Simulation summary

PBEsol gives the (010) surface of Ag2GeSSe2 [Cmc21] (10.7 Å film) a calculated band-gap energy of 0.6 eV.

BLYP gives W on the Mo site (W$_{Mo}$) in Mo$_{2}$ZrN$_{3}$ [P6$_{3}$/mcm] (substituted fraction x = 1/12) a density of states within about 0.4 eV of the Fermi energy of 0.464 states/eV per atom.

PBEsol predicts that a neutral vacancy on the Mn sublattice (V$_{Mn}$) in MnCrNb$_{2}$ [Fm$\bar{3}$m] (32-atom supercell, elemental reference states) (remark: doubtful) has a defect formation enthalpy ΔH$_{f}$ of 2.5 eV.

PBEsol predicts that Sn$_{4}$CuCo$_{2}$ [C2/m] has a calculated band-gap energy of 0.0 eV.

MACE-MPA-0 (machine-learned potential) gives the AgPd$_{8}$Fe$_{2}$ (100) surface [C2/m] (d$_{slab}$ = 13.2 Å) a surface formation energy of 1.8 J/m2.

optPBE-vdW predicts that a neutral vacant iron site in FeNiSnO4 [Imma] (supercell of 28 atoms) has a density of states within about 0.4 eV of the Fermi energy of 0.297 states/eV per atom, a spin polarization near the Fermi level of -86.41 %, a cell spin magnetic moment of 5.999 μB and a largest on-site spin moment of 3.651 μB.

SG4 gives Sc4SbTeS3 [Cm] a density of states within about 0.4 eV of the Fermi energy of 0.333 states/eV per atom.

optB88-vdW gives Pd4Zn2GaSn [P4/mmm] a density of states within about 0.4 eV of the Fermi energy of 0.409 states/eV per atom.

HSE06 predicts that ordered Hf$_{0.5}$Ti$_{0.5}$Ge$_{2}$ [C2/m] has a density of states within about 0.2 eV of the Fermi energy of 0.393 states/eV per atom.

r2SCAN gives a neutral vacancy on the Al sublattice (V$_{Al}$) (10-fold site) in Al$_{6}$CoGe$_{2}$ [P31m] (27-atom supercell, elemental reference states) (remark: doubtful) a defect formation enthalpy ΔH$_{f}$ of 1.3 eV.

HSEsol gives the Al$_{2}$Zn$_{2}$Mg (100) surface [I4/mmm] (d$_{slab}$ = 5.8 Å) a calculated band-gap energy of 0.0 eV.

vdW-DF3-opt1 predicts that TaZr$_{2}$Se$_{5}$Te [Cm] has a formation energy from the elements of -1.1 eV per atom.

PBEsol gives the (11-20) surface of ZnTiF6 [R-3] (13.3 Å film) a VBM depth below vacuum of 8.7 eV.

r2SCAN predicts that a neutral Ni vacancy (8-fold site) in LaNi3Cu [Imma] (30-atom cell) has an average outward breathing displacement of the defect's nearest neighbours of 0.011 Å and a largest atomic shift in the host crystal of 0.192 Å.

LDA predicts that Na on the Ge site (Na$_{Ge}$) in alpha-quartz germania [P3$_{1}$21] (substituted fraction x = 1/9) has a cell spin magnetic moment of 1 μB and a largest on-site spin moment of 0.715 μB.

HSE06 gives neutral Mg on the Ca site (Mg$_{Ca}$) (next to 3 Ag, 6 Ca and 5 Mg) in AgMg$_{2}$Ca$_{3}$ [C2/m] (36-atom supercell, elemental reference states) (remark: doubtful: it includes the strain energy of another functional's geometry) a defect formation enthalpy ΔH$_{f}$ of 0.2 eV.

r2SCAN+rVV10 gives a sheet of CrPd2O6 [C2/m] (3 layers) a net magnetic moment μ of 0.2 μB per atom.

HSE06 gives the RuBaP (100) surface [P4/nmm] (d$_{slab}$ = 6.0 Å) a density of states within about 0.2 eV of the Fermi energy of 0.479 states/eV per atom.

rVV10 predicts that P on the Te site (P$_{Te}$) (site 2 of 4) in Mo$_{2}$WSe$_{2}$Te$_{4}$ [P3m1] (substituted fraction x = 1/28) has a cell spin magnetic moment of 1 μB and a largest on-site spin moment of 0.199 μB.

r2SCAN+SOC gives the Sn$_{6}$InCu$_{3}$Au$_{2}$ (11$\bar{2}$0) surface [R$\bar{3}$] (d$_{slab}$ = 11.2 Å) (remark: doubtful: it includes the strain energy of another functional's geometry) a surface formation energy of 0.6 J/m2.

PBEsol gives a neutral vacancy on the Se sublattice (V$_{Se}$) (3-fold site) in Cu$_{4}$BaSe$_{3}$ [Cmcm] (32-atom supercell, elemental reference states) a defect formation enthalpy ΔH$_{f}$ of 2.3 eV.

HSE06 gives Co on the B site (Co$_{B}$) in wurtzite boron phosphide (substituted fraction x = 1/24) an energy of substitution of 3.0 eV.

r2SCAN+rVV10 gives Cu$_{3}$NiCo [I4mm] a density of states within about 0.2 eV of the Fermi energy of 0.565 states/eV per atom, a spin polarization near the Fermi level of -47.97 % and a largest on-site spin moment of 1.983 μB.

r2SCAN gives Bi on the As site (Bi$_{As}$) in rock-salt indium(III) arsenide [Fm$\bar{3}$m] (substituted fraction x = 1/16) (remark: doubtful) a density of states within about 0.4 eV of the Fermi energy of 0.522 states/eV per atom.

HSE06 gives the (11-20) surface of CuFeSb [R3m] (8.1 Å film) a density of states within about 0.2 eV of the Fermi energy of 0.234 states/eV per atom, a spin polarization near the Fermi level of 47.80 % and a largest on-site spin moment of 3.292 μB.

SevenNet-0 (machine-learned potential) predicts that neutral H at an interstitial site (H$_{i}$) in Al$_{7}$P$_{3}$As$_{4}$ [P1] (28-atom supercell, elemental reference states) has a defect formation enthalpy ΔH$_{f}$ of 0.9 eV.

r2SCAN gives the Ag$_{4}$Si (110) surface [P$\bar{4}$2$_{1}$c] (d$_{slab}$ = 7.7 Å) (remark: doubtful: it includes the strain energy of another functional's geometry) a surface formation energy of 0.9 J/m2.

r2SCAN predicts that Zr$_{3}$Hf$_{2}$N$_{4}$ [P$\bar{3}$m1] has an a-axis length of 3.229 Å, a c-axis length of 13.19 Å, a density of 9.572 g cm⁻³, an avg. NN distance r$_{NN}$ of 2.271 Å and a shortest interatomic distance d$_{min}$ of 2.239 Å.

HSE06 gives Sc on the Ba site (Sc$_{Ba}$) in RuLaBa$_{2}$O$_{6}$ [P$\bar{1}$] (substituted fraction x = 1/6) (remark: not the ground state) a calculated energy of the lowest unoccupied state relative to the highest occupied state of 0.795 eV, a cell spin magnetic moment of 8 μB and a largest on-site spin moment of 2.170 μB.

r2SCAN predicts that VSb2Se4 [C2/m] has a largest on-site spin moment of 2.635 μB.

r2SCAN+D3(BJ)-ATM gives the (001) surface of ScCu2Si [Cmcm] (9.5 Å film) (remark: doubtful: it includes the strain energy of another functional's geometry) a surface formation energy of 2.0 J/m2.

PBEsol gives the Ni$_{8}$Nb (100) surface [I4/mmm] (d$_{slab}$ = 3.7 Å) a density of states within about 0.2 eV of the Fermi energy of 1.600 states/eV per atom, a spin polarization near the Fermi level of -63.01 % and a largest on-site spin moment of 0.675 μB.